Simulation summary

r2SCAN meta-GGA predicts that Ti10Nb2Mo4N15 (I4/mmm) has a cell volume per atom of 10.0 A^3/atom. r2SCAN meta-GGA gives Ir9O (Cmcm) a net magnetization of 0.00 μ_B/atom. r2SCAN+rVV10 gives KSiH3S (P21/c) an EST (hole) of 0.27 eV and a separation between the STH level and the top of the valence band of 0.93 eV. r2SCAN meta-GGA predicts that cubic CoGe(201) has an E_surf of 1.23 J/m². r2SCAN meta-GGA gives ScCo2B2 (I4/mmm) a cell volume per atom of 10.1 A^3/atom. r2SCAN+rVV10 predicts that Y2Te3 (Ia-3) has a net magnetization of 0.00 μ_B/atom. Measurements on LaSi2 (I41/amd) find a formation enthalpy of -44.4 kcal/mol (298 K). r2SCAN+rVV10 gives LaSi2 (P6/mmm) a formation energy from the elements of -0.69 eV per atom. HSE06 hybrid DFT predicts that AgBO2 (Cc) has a calculated minimum direct band gap of 2.83 eV and a calculated energy gap including spin-orbit interaction of 2.76 eV. r2SCAN meta-GGA gives fluorite-type MgF2 a net magnetization of 0.00 μ_B/atom. r2SCAN meta-GGA predicts that PmAlO3(11-20) (R-3c) has an E_surf of 1.57 J/m². r2SCAN meta-GGA gives CrAl2C2(310) (C2) an E_surf of 1.71 J/m². r2SCAN+rVV10 gives the (0001) surface of NaSr2Ni2Zn (P-3m1) (no spin) an E_surf of 0.28 J/m². r2SCANh gives CaBe2N2 (I4/mcm) a calculated electronic band gap of 2.42 eV. r2SCAN meta-GGA predicts that Mo3Ni11C2(010) (Cmmm) has an E_surf of 0.88 J/m². r2SCAN+rVV10 gives GdMg3(BF4)8 (P-1) a formation energy from the elements of -3.29 eV per atom. r2SCAN meta-GGA predicts that Cs5Ge3 (P-4b2) has a formation energy from the elements of -0.20 eV per atom. r2SCAN meta-GGA predicts that TbPdGa (Pnma) has a cell volume per atom of 19.6 A^3/atom. RPBE predicts that TiRh3Ir8(0001) (P-3m1) has an energy of nitrogen adsorption with the revised Perdew–Burke–Ernzerhof (RPBE) functional of 0.02 eV, an energy of oxygen adsorption with the revised Perdew–Burke–Ernzerhof (RPBE) functional of 0.86 eV and a nitrogen adsorption energy minus oxygen adsorption energy calculated with the RPBE functional of -0.84 eV. HSE06 hybrid DFT gives RbNdO2 (R-3m) (remark: 4f levels left out) a calculated minimum direct band gap of 4.90 eV and a calculated energy gap including spin-orbit interaction of 4.79 eV. r2SCAN+rVV10 gives KScSnS3 (P21/m) a calculated minimum direct band gap of 1.78 eV. r2SCAN meta-GGA gives LiScTe2(10-11) (P-3m1) an E_surf of 0.43 J/m². r2SCAN meta-GGA gives Bi2Ti2O7 (P41212) a density ρ of 7.34 g/cm^3, an E_compound − E_competing phases of 33 meV/atom and a cohesive energy per atom of 5.47 eV per atom. r2SCAN+D4 predicts that As2Te3 (Pnma) has a net magnetization of 0.00 μ_B/atom. r2SCAN meta-GGA predicts that (NH4)6Tl3Mg8RuF27(01-12) (R-3) (remark: may be polar) has an E_surf of 0.83 J/m².